First-principles data

eta-carbide-type Zr₄Pt₂O; r2SCAN; wavelength of the reflectance dip: 530 nm; R at the reflectance dip: 44 %
Ba₄SrMn₂O₉ (#150); r²SCAN+U; net magnetic moment μ: 0.00 μB/atom
RbSrBr₃ (#148); r²SCAN+rVV10; principal EFG component Vzz at the Rb site: 0.93 ×10²¹ V/m²; quadrupole asymmetry parameter for rubidium: 0.00; modulus of the rubidium nuclear quadrupole coupling e²Qq/h: 2.99 MHz; position of the highest-frequency peak in the rubidium NQR spectrum: 1.49 MHz; principal EFG component Vzz at the Sr site: 0.00 ×10²¹ V/m²; principal EFG component Vzz at the Br site: -3.20 ×10²¹ V/m²
Cu₃TaTe₂Se₂ (#35); r²SCAN+rVV10; avg. Bader vol. (Cu): 15.3 Å^3; avg. Bader vol. (Ta): 15.2 Å^3; avg. Bader vol. (Te): 35.4 Å^3; avg. Bader vol. (Se): 29.7 Å^3
Nb₂AsP (#44); r2SCAN; mean ε2 over 800–2500 nm (interband only, no Drude term): 28
Cs₃MnH₅ (#140); r2SCAN; modulus of elasticity in shear: 8.4 GPa; Young's modulus (Y): 20.6 GPa; Poisson's ratio σ: 0.23; density: 3.49 g/cm^3; bulk modulus: 12.4 GPa; universal anisotropy index (5G_V/GR + KV/KR − 6): 0.17
Ba₂Sr₃InAl₅ (#187); r2SCAN; mean ε2 over 800–2500 nm (interband only, no Drude term): 27
Ti₄V₃Mo₄ (#12); r2SCAN; avg. Bader vol. (Ti): 11.3 Å^3; avg. Bader vol. (V): 13.2 Å^3; avg. Bader vol. (Mo): 21.1 Å^3
NH₄VO(PO₄)·H₂O (#4); r²SCAN+U+rVV10; hole effective mass along the b axis: 13 m_e
Ta₃MoS₆ (#182); r2SCAN; principal EFG component Vzz at the Mo site: 9.91 ×10²¹ V/m²; quadrupole asymmetry parameter for molybdenum: 0.12; modulus of the molybdenum nuclear quadrupole coupling e²Qq/h: 5.27 MHz; position of the highest-frequency peak in the molybdenum NQR spectrum: 1.58 MHz; principal EFG component Vzz at the S site: 2.41 ×10²¹ V/m²; quadrupole asymmetry parameter for sulfur: 0.46
Ca₃Mg₂Ag₆ (#229); r2SCAN; interband contribution to ε2 at 0.5 eV: 107; interband contribution to ε2 at 0.75 eV: 45; interband contribution to ε2 at 1 eV: 24; interband contribution to ε2 at 1.25 eV: 15; interband contribution to ε2 at 1.5 eV: 9.5; interband contribution to ε2 at 2 eV: 6.0
Y₃Mg₂ (#167); r2SCAN; worst-axis ρ0λ: 27.3 ×10⁻¹⁶ Ω m²; charge-current spin polarization Pj: 4 %